Crystal  Space group  System  Theory  Remark  Result
HgSnAs2  I-42d  temperature: 300, mass of: Hg, mass: 65.4  Boltzmann equation in r2SCAN+rVV10, with Hg's mass set to 65.4  without scattering by electrons  κl,b (300 K, BTE, r2SCAN, mass substitution on one element) 1.86 W m-1 K-1; κL along c at room temperature (r2SCAN BTE, mass of one atomic species changed) 1.91 W m-1 K-1
Zn₂SiTe₄  #121  -  phonons at Γ and the response to a field (r2SCAN)  -  zero-frequency dielectric constant ε(0) given to AMSET 10.5; effective polar phonon frequency in energy units 22 meV